DFT results

TaVSi2As2 (P4mm) by HISS => calculated E_gap 0.00 eV
Ga6InP7 (I-4m2, No. 119) by GFN1-xTB (tight binding) => atomic volume 22.8 A^3/atom
TiCu2S3 (C2/m, No. 12) by DFT-PBEsol (remark: doubtful: the gap is so narrow that the bands may be inverted) => effective mass of electrons 1.50 mₑ
BaAg2Cl8 (I422) by DFT (LDA) (remark: doubtful: it includes the strain energy of another functional's geometry) => ΔEf -1.03 eV per atom
Al3ZnSr3Si2 (P-62m, No. 189) by HISS (remark: doubtful) => density of states N(E) averaged over approximately EF ± 0.2 eV 0.330 states/eV per atom
AlFeMn2 (P4/mmm, No. 123) by DFT-PBEsol => atomic volume 11.6 A^3/atom
ZnTeO4 (P2/c, No. 13), using the ZnWO4 cell parameters by DFT-HSE06 => lowest optical-branch frequency at the BZ center (negative for an imaginary mode) 119.9 cm-1
YTlSe2 (P63/mmc), -2% biaxial strain in the (0001) plane by DFT-r2SCAN => atomic volume 28.4 A^3/atom
Al2ZnW (I-4m2, No. 119), biaxially strained by +2% in the (001) plane, cell otherwise fixed by PET-OMat-S (machine-learned potential) => elastic strain energy 12.25 meV atom⁻¹, average of the two in-plane principal stresses (tension taken as positive) 6.220 GPa
In3AlSbN3 (Pmm2) by DFT-HSE06 => calculated E_gap 0.00 eV
RhAgRb2F6 (Fm-3m, No. 225) by DFT-PBEsol (remark: doubtful) => direction-averaged optical dielectric constant 3.601, directionally averaged long-wavelength refractive index 1.898
Rh4NiAu (P4/mmm) by r2SCAN+rVV10 => density of states N(E) averaged over approximately EF ± 0.2 eV 1.488 states/eV per atom